compound & symmetry & case & theory & remark & result \\
\hline
CoFe2 & Cmcm & - & r2SCAN & - & bulk modulus K 194 GPa \\
AlInCu2Te4 & I-4 & Sb_{Te} defect & the study of a defect (r2SCAN+rVV10, against HSE06's band edges) & - & defect formation energy E_f (EF at midgap, most favorable chemical potentials) 0.54 eV \\
ZnHf2Sb3(113) & P-4m2 & - & r2SCAN & - & E_surf 1.01 J/m^2 \\
SnAg2Lu2 & P4/mbm & - & r2SCAN & - & formation enthalpy -0.40 eV/atom \\
LuAM (Lu4Al2O9) & P21/c & C_{i} defect & r2SCAN & - & binding energy for single-C insertion -5.07 eV; relaxation volume Ω_rel of an interstitial carbon atom 8.4 Å3; change in total magnetic moment of the cell on adding one C atom 2 μB \\
HfLuN2 & R-3m & - & r2SCAN & - & magnetic moment 0.00 μB per atom \\
Zr5O2N5 & C2/m & S_{i} defect & r2SCAN & - & change in total magnetic moment of the cell on adding one S atom 0.00 μB \\
PrPO4 & P21/c & interstitial H & r2SCAN+rVV10, against HSE06's band edges & 4f levels left out & deepest defect level measured from the nearest band edge 2.89 eV; donor transition level below the conduction band minimum 2.89 eV; acceptor transition level relative to the valence band maximum 4.60 eV; defect formation energy of interstitial hydrogen in the +1 charge state for EF at the top of the valence band -1.90 eV \\
luzonite-type Ga3InAs4 & - & - & a search for surface states (r2SCAN+rVV10) & - & theoretical extent of unoccupied surface states into the band gap 0.00 eV; theoretical band gap narrowing due to occupied surface states 0.00 eV; theoretical total in-gap energy width of surface states 0.00 eV \\
CaTe2O5 & P21/c & - & r2SCAN & - & magnetic moment 0.00 μB per atom \\
RhNiBa2 & R3m & - & r2SCAN & the magnetic order is undecided & maximum local magnetic moment 0.08 μB; magnetization 0.05 T; Fermi-level spin polarization magnitude 42 % \\
MnB11S12O54 & P1 & - & r2SCAN+rVV10 & - & density ρ 2.80 g cm⁻³; decomposition energy ΔEd (compound minus competing phases) 26 meV atom⁻¹; cohesive energy per atom 5.13 eV/atom \\